Simulation summary

| Formula | Symmetry | Case | Method | Remark | Surface energy [J/m2] |
|---|---|---|---|---|---|
| BaAg3Sb2(110) surface | C2/m | 4.4 Å film | r²SCAN | - | 0.59 |
| Nb4NiP | P4/mcc | (101) surface, 5.8 Å film | r²SCAN | - | 2.39 |
| Mg3MoN4(001) surface | C2/m | 12.1 Å film | SevenNet-l3i5+D3(BJ) (machine-learned potential) | - | 1.14 |
| CsAsH(010) surface | C2/m | 14.1 Å film | r²SCAN | - | 0.40 |
| InSn3Se4(110) surface | P4/mmm | 14.8 Å film | PET-OMat-S (machine-learned potential) | - | 0.15 |
| ZrAu2(100) surface | I4/mmm | 8.9 Å film | MACE-MPA-0 (machine-learned potential) | - | 1.51 |
| RbAuS2 | Cmcm | (100) surface, 14.2 Å film | mBEEF | doubtful: it includes the strain energy of another functional's geometry | 0.20 |
| La2Ti2O7(110) surface | C2/m | 17.3 Å film | r²SCAN | - | 0.85 |
| Rh5NiAl4(110) surface | P4/mmm | 4.2 Å film | MACE-MPA-0 (machine-learned potential) | - | 1.91 |
| ZrSnTe4 | Imma | (110) surface, 11.2 Å film | r2SCAN+SOC | doubtful: it includes the strain energy of another functional's geometry | 0.22 |
| cubic CaZrF6(001) surface | Fm-3m | 12.8 Å film | DFT-LDA | - | 0.43 |
| CuGePS | R3m | (11-20) surface, 3.7 Å film | HISS | doubtful: it includes the strain energy of another functional's geometry | 0.52 |
| Sr2AsCl | R-3m | (11-20) surface, 8.9 Å film | GGA-PBEsol | - | 0.69 |
| LaPdAgSn2(100) surface | P4/nmm | 4.6 Å film | r²SCAN | - | 0.96 |
| beta-HCoO2(10-10) surface | - | 4.1 Å film | GGA-PBEsol | - | 1.80 |
| MnCo4(110) surface | I4/m | 3.9 Å film | GGA-PBEsol | - | 3.18 |
| KAuS3(001) surface | C2/c | 6.9 Å film | HISS | doubtful: it includes the strain energy of another functional's geometry | 0.06 |
| VMoF6(10-10) surface | R-3 | 7.4 Å film | PET-OMat-S (machine-learned potential) | - | 0.84 |
| ZrTi4Ir | C2/m | (010) surface, 4.5 Å film | SG4 | doubtful: it includes the strain energy of another functional's geometry | 1.97 |
| TaV3Ga2C2 | P3m1 | (11-20) surface, 4.4 Å film | r²SCAN | - | 2.58 |
| MoFe2B4(001) surface | Immm | 6.3 Å film | GGA-PBEsol | - | 2.77 |
| BaZrP2 | R-3m | (11-20) surface, 9.8 Å film | PET-OMAD-S (machine-learned potential) | - | 0.88 |
| Cd3Zn2S3Te2 | I-4m2 | (100) surface, 6.3 Å film | DFT-LDA | doubtful: it includes the strain energy of another functional's geometry | 0.46 |
| Hf3CoGa3 | C2/m | (100) surface, 9.3 Å film | HSE | doubtful: it includes the strain energy of another functional's geometry | 2.00 |